r2SCAN+rVV10 with HSE06 band edges predicts that the indium self-interstitial (In_i) in luzonite-type In0.75Ga0.25As (P-43m) (at the allowed chemical potentials that minimize its formation energy) (remark: further charges may be stable) has a formation energy with Fermi level in mid gap of 1.83 eV.
r2SCAN+rVV10 shifted to the HSE06 gap gives Rb3FeSe4 (C2) a refractive index at long wavelengths of 2.23, an electronic permittivity of 4.99, a refractive index at 589 nm of 2.52, a birefringence at long wavelengths of 0.375, a birefringence at 589 nm of 0.539 and an onset of direct absorption at 1 per μm of 1.78 eV.
r2SCAN+SOC predicts that Sc4Co2Au (R-3m) has a magnetic anisotropy constant of 1.63 MJ/m³ and a magnetic anisotropy energy of 0.65 meV per magnetic atom.
HSE06 predicts that interstitial H in Cs2RbGe2Br7 (C2/m) (remark: further charges may be stable) has a transition level above valence band (+1/-1) of 0.55 eV and a transition level below conduction band (+1/-1) of 1.22 eV.
r2SCAN+rVV10 gives NbS4I (C2/c) a field gradient Vzz (Nb) of 3.21 ×10²¹ V/m², a field gradient's asymmetry (Nb) of 0.64, a quadrupole coupling size (Nb) of 24.8 MHz, a highest NQR line (Nb) of 4.00 MHz, a field gradient Vzz (I) of 89.0 ×10²¹ V/m² and a field gradient's asymmetry (I) of 0.19.
r2SCAN+rVV10 gives ZnIn2Te2S2 (P1) a rms displacement at 298 K (Zn, a) of 0.126 Å, a rms displacement at 298 K (Zn, b) of 0.122 Å, a rms displacement at 298 K (Zn, c) of 0.121 Å, a rms displacement at 298 K (In, a) of 0.124 Å, a rms displacement at 298 K (In, b) of 0.119 Å and a rms displacement at 298 K (In, c) of 0.113 Å.
r2SCAN with HSE06 band edges predicts that Pr on the In site in praseodymium indate perovskite (in the growth regime where the defect forms most readily) has a formation energy with Fermi level at valence band top (charge 0) of 1.22 eV.
r²SCAN gives Cu2Ge2AsP3 (C2) a rms displacement along one axis at 298 K (Cu) of 0.099 Å, a rms displacement along one axis at 298 K (Ge) of 0.094 Å, a rms displacement along one axis at 298 K (As) of 0.094 Å and a rms displacement along one axis at 298 K (P) of 0.094 Å.
r2SCAN+rVV10 gives KAuPuSe3 (Cmcm) a band centre from the valence band top (filled shells, Pu 5f) of -1.43 eV, an electrons per atom (filled shells, Se 4p) of 4.5 and a band centre from the valence band top (filled shells, Se 4p) of -2.50 eV.
r2SCAN+rVV10 predicts that rhombohedral CaUO4 (01-12) covered by orthorhombic BaNb2O6 (001) has an interface dipole of 0.66 eV.
r2SCAN with HSE06 band edges predicts that interstitial Sr in SrNb2O6 (P21/c) (in the growth that favours it most) (remark: further charges may be stable) has a formation energy with Fermi level in mid gap of -1.59 eV.
r2SCAN+rVV10 predicts that the 197Au Mössbauer spectrum of C8H20AuClN4O2 (C2/c) has a quadrupole splitting (Au) of -10.60 mm/s, a field gradient Vzz (Au) of -99.9 ×10²¹ V/m² and a field gradient's asymmetry (Au) of 0.05.
r2SCAN with HSE06 band edges predicts that a niobium antisite on the indium site (Nb_In) in indium niobate (InNbO4) (C2/m) (at the allowed chemical potentials that minimize its formation energy) has a formation energy with Fermi level at valence band top (charge +2) of -6.75 eV, a formation energy with Fermi level at valence band top (charge +1) of -2.93 eV, a formation energy with Fermi level at valence band top (charge 0) of 1.25 eV and a formation energy with Fermi level at valence band top (charge -1) of 6.10 eV.
r²SCAN gives the 197Au Mössbauer spectrum of Ba2AuSn2 (C2/m) a quadrupole splitting (Au) of 4.23 mm/s, a field gradient Vzz (Au) of 39.6 ×10²¹ V/m² and a field gradient's asymmetry (Au) of 0.21.
r²SCAN gives the 193Ir Mössbauer spectrum of TaNi2Ir (Amm2) a quadrupole splitting (Ir) of 2.68 mm/s, a field gradient Vzz (Ir) of 17.3 ×10²¹ V/m² and a field gradient's asymmetry (Ir) of 0.09.
r²SCAN predicts that the SrO/Si insulator-semiconductor interface (remark: a learned potential made the glass; this method failed its lab check) has an insulator density of 4.264 g/cm³ and an insulator's optical permittivity of 3.365.